Computed values

At the DFT-PBEsol level, NbMo5 (space group Cmmm) (+1% biaxial strain in the (001) plane) shows a longest Mo–neighbour distance in the first coordination sphere of 3.204 Å and a strain component in the direction normal to (001) of -0.911 %.

According to rev-vdW-DF2, alpha-molybdic oxide (space group Pnma) (+2% axial strain in the [100] direction) has a longest Mo–neighbour distance in the first coordination sphere of 1.945 Å and an average strain perpendicular to the loading direction of -0.169 %.

At the DFT (r2SCAN) level, VW3MoC4N (space group Cm) (+2.25% uniaxial strain along [100]) shows a longest Mo–neighbour distance in the first coordination sphere of 2.229 Å and an average strain perpendicular to the loading direction of -0.411 %.

At the DFT-PBE level, AlMo₂N₄W (space group Cm) (+1.5% (001) biaxial strain) shows a longest Mo–neighbour distance in the first coordination sphere of 2.132 Å and a strain component in the direction normal to (001) of -0.923 %.

At the DFT-PBEsol level, ordered W₀.₆Mo₀.₄C (space group Cm) (-1.5% (100) biaxial strain) shows a longest Mo–neighbour distance in the first coordination sphere of 2.207 Å and a strain component in the direction normal to (100) of 0.906 %.

At the r²SCAN+D3(BJ) level, Mo₃ReS₄Se₄ (space group Pm) (-1.2% (001) biaxial strain) shows a longest Mo–neighbour distance in the first coordination sphere of 2.565 Å and a strain component in the direction normal to (001) of 0.659 %.

According to rev-vdW-DF2, Mo4SeTe7 (space group Pm) (+1.5% biaxial strain in the (001) plane) has a longest Mo–neighbour distance in the first coordination sphere of 2.755 Å and a strain component in the direction normal to (001) of -0.778 %.

At the rVV10 level, ordered W₀.₂₅Mo₀.₇₅O₃ (space group Pm) (+2.4% (001) biaxial strain) shows a longest Mo–neighbour distance in the first coordination sphere of 2.262 Å and a strain component in the direction normal to (001) of -3.361 %.

At the PBE+D3(BJ) level, Mo₃ReS₈ (space group Pmm2) (-1.5% axial strain in the [100] direction) shows a longest Mo–neighbour distance in the first coordination sphere of 2.445 Å and an average strain perpendicular to the loading direction of 0.337 %.

At the DFT (r2SCAN) level, GeMoSiZr (space group Pmmm) (under 6 GPa pressure) shows a longest Mo–neighbour distance in the first coordination sphere of 3.035 Å and a dilatation ΔV/V of -3.736 %.

At the DFT-PBEsol level, Mo₅W₂ (space group C2/m) (-1.5% axial strain in the [001] direction) shows a longest Mo–neighbour distance in the first coordination sphere of 2.737 Å and an average strain perpendicular to the loading direction of 0.483 %.

At the DFT (r2SCAN) level, ordered W₀.₅Mo₁.₅N (space group Cm) (-3% (001) biaxial strain) shows a longest Mo–neighbour distance in the first coordination sphere of 2.184 Å and a strain component in the direction normal to (001) of 4.405 %.